DFT results

Crystal, Symmetry, Method, Result
Zr6C5, P3112, r²SCAN, plasma frequency 2.91 eV; rms Fermi velocity 4.38 ×10⁵ m/s; resistivity times mean free path 26.0 ×10⁻¹⁶ Ω m²; lowest plasma frequency 2.21 eV; highest plasma frequency 3.20 eV; resistivity times mean free path along best axis 21.8 ×10⁻¹⁶ Ω m²
HfAgAuZn intermetallic, "F4̄3m, cubic", r²SCAN, states at Fermi level with spin-orbit coupling 0.34 per eV per atom
LaPdSn₄ intermetallic, "Cmcm, orthorhombic", r²SCAN, width of hyperbolic range 0.00 eV; mean interband ε2 from 800 to 2500 nm 42
Nb₂RhCu intermetallic, "P4/mmm, tetragonal", r²SCAN, resistivity times mean free path along worst axis 7.72 ×10⁻¹⁶ Ω m²
La₂ScAl₂ intermetallic, "P4/mbm, tetragonal", r²SCAN, elastic constant (C11) 72.2 GPa; elastic constant (C12) 35.5 GPa; elastic constant (C13) 39.0 GPa; elastic constant (C33) 82.7 GPa; elastic constant (C44) 40.9 GPa; elastic constant (C66) 25.7 GPa
Cu₂MgAsSe₄, "I4̄2m, tetragonal", r²SCAN, formation energy -0.4 eV per atom
MgV₃O₈ (magnesium vanadium oxide), "C2/c, monoclinic", r²SCAN+U, mean electron effective mass 14.00 electron masses
VMoPt₆ intermetallic, "C2/m, monoclinic", r²SCAN, largest spin moment within a sphere 1.63 μB
La₉CSb₅O₄, "P4/n, tetragonal", r²SCAN+rVV10, states at the Fermi level per eV per atom of its element (La 5d) 0.091; states at the Fermi level per eV per atom of its element (La 4f) 0.020; states at the Fermi level per eV per atom of its element (C 2p) 0.47; states at the Fermi level per eV per atom of its element (Sb 5s) 0.001; states at the Fermi level per eV per atom of its element (Sb 5p) 0.082; states at the Fermi level per eV per atom of its element (O 2p) 0.012
Hf₅Ru₃ intermetallic, "P4/mmm, tetragonal", r²SCAN, calculated band gap with spin-orbit coupling 0.00 eV
Au2ZnGa8, C2/m, r²SCAN, permittivity at 633 nm (ε1) -20; permittivity at 633 nm (ε2) 34
PaICl₆, "P1̄, triclinic", r²SCAN+rVV10 shifted to the HSE06 gap, refractive index at long wavelengths 1.94; electronic permittivity 3.76; refractive index at 589 nm 2.02; birefringence at long wavelengths 0.384; birefringence at 589 nm 0.449; Abbe number 14